Calculated properties

CdSiPAs (Cc, monoclinic), thallium substitutional on cadmium, on 1 of 8 sublattice sites
functional: HSE06 hybrid DFT
calculated largest spacing between adjacent energy levels near the Fermi level: 1.104 eV
calculated energy of the lowest unoccupied state relative to the highest occupied state: 0.000 eV

MgZnGa4O8 (R3m), neutral Zn-on-Mg antisite, 56-atom cell, from the pure elements
functional: GGA-PBEsol
defect formation energy: 2.92 eV

L21 VNi₂Ga
functional: HSE06 hybrid DFT
calculated band gap Eg: 0.00 eV

double perovskite Sr₂CoTeO₆, antimony substitutional on cobalt, on 1 of 4 sublattice sites
functional: HSE06 hybrid DFT
calculated largest spacing between adjacent energy levels near the Fermi level: 1.780 eV
calculated energy of the lowest unoccupied state relative to the highest occupied state: 0.000 eV
cell spin magnetic moment: 8 Bohr magnetons
maximum local spin moment: 2.673 Bohr magnetons

CoPt6Ni5 (P4/mmm), neutral Pt vacancy (next to 2 Co, 6 Ni and 4 Pt), 48-atom cell
functional: r2SCAN meta-GGA
density of electronic states g(E) within roughly 0.4 eV on either side of the Fermi level: 0.916 states/eV per atom
spin polarization near the Fermi level: -58.29 %
cell spin magnetic moment: 35.35 Bohr magnetons
maximum local spin moment: 2.270 Bohr magnetons

Zr₂Ti₄NbN₇ (R3̄m, rhombohedral), tin substitutional on titanium (site 2 of 2), Sn doping level: 8.33%
functional: TM
density of electronic states g(E) within roughly 0.4 eV on either side of the Fermi level: 0.405 states/eV per atom

Sr₃GeN₃ (R3̄, rhombohedral), neutral missing strontium atom, 28 atoms/cell
functional: HSE06 hybrid DFT
calculated largest spacing between adjacent energy levels near the Fermi level: 0.658 eV
calculated energy of the lowest unoccupied state relative to the highest occupied state: 0.658 eV

Pb4AsI5 (P-1), neutral Pb vacancy (next to 1 As and 5 I), 30-atom cell
functional: GGA-PBEsol
remark: doubtful
cell spin magnetic moment: 0.448 Bohr magnetons
maximum local spin moment: 0.136 Bohr magnetons

Ba₂LaRuO₆ (P1̄, triclinic), zirconium substitutional on ruthenium, on 1 of 4 sublattice sites
functional: r2SCAN+rVV10
remark: not the ground state
cell spin magnetic moment: 8 Bohr magnetons
maximum local spin moment: 1.626 Bohr magnetons

Y5SiSe5 (C2/m)
functional: HSE06 hybrid DFT
remark: doubtful: it includes the strain energy of another functional's geometry
heat of formation: -1.95 eV per atom

Pb₈Sn₂Se₃S₃Te₄ (Amm2, orthorhombic)
functional: HSE06 hybrid DFT
calculated band gap Eg: 0.76 eV

ZrTiSe3Te (Pm), neutral Se vacancy (site 3 of 6), 24-atom cell
functional: r2SCAN+SOC
density of electronic states g(E) within roughly 0.4 eV on either side of the Fermi level: 0.521 states/eV per atom

Rh₄Co₅ (I4/mmm, tetragonal)
functional: r2SCAN meta-GGA
unit-cell parameter a: 7.793 angstrom
unit-cell edge length c: 3.703 angstrom

GaAl₂As₂Sb (Imm2, orthorhombic), neutral missing aluminum atom, 30-atom cell, chemical potentials of the pure elements
functional: GGA-PBEsol
defect formation energy: 3.26 eV

PtPd₅ (C2/m, monoclinic), (100)-oriented surface, 6.7 Å slab
functional: optPBE-vdW
density of electronic states g(E) within roughly 0.2 eV on either side of the Fermi level: 2.393 states/eV per atom

Ni2PdAu3Zn6 (I4mm)
functional: GGA-PBEsol
heat of formation: -0.28 eV per atom

wurtz-stannite Cu₂CdSiSe₄, tin substitutional on silicon, on 1 of 4 sublattice sites
functional: r2SCAN meta-GGA
substitution energy: 0.36 eV

TaNiP (Pnma, orthorhombic), (100)-oriented surface, 9.1 Å slab
functional: HISS
vacuum work function: 5.18 eV

Zr₅CN₄ (Immm, orthorhombic), neutral interstitial boron, 30 atoms/cell
functional: MS-PBEl
density of electronic states g(E) within roughly 0.4 eV on either side of the Fermi level: 0.282 states/eV per atom

Ga₄P₃Sb (Cm, monoclinic), (010)-oriented surface, 4.0 Å slab
functional: AM05
EA: 3.43 eV

double perovskite Sr₂AlTaO₆ (Fm3̄m, cubic), barium substitutional on strontium, on 1 of 8 sublattice sites
functional: r2SCAN+rVV10
calculated largest spacing between adjacent energy levels near the Fermi level: 4.179 eV
calculated energy of the lowest unoccupied state relative to the highest occupied state: 4.179 eV

Ba₂AgIn₂ (C2/m, monoclinic), magnesium substitutional on indium (3-fold site), on 1 of 12 sublattice sites
functional: HSE06 hybrid DFT
density of electronic states g(E) within roughly 0.4 eV on either side of the Fermi level: 0.472 states/eV per atom

CaY₃Pt₈ (P3m1, trigonal), neutral missing yttrium atom (next to 12 Pt and 4 Y), 36 atoms/cell
functional: r2SCAN+rVV10+SOC
density of electronic states g(E) within roughly 0.4 eV on either side of the Fermi level: 0.592 states/eV per atom

Y₃Rh₄In₇ (P1̄, triclinic), neutral antisite yttrium on the rhodium sublattice (9-fold site), 28 atoms/cell
functional: r2SCAN meta-GGA
mean outward relaxation of the nearest neighbours around the defect: 0.193 angstrom
maximum atomic displacement in the host lattice: 0.759 angstrom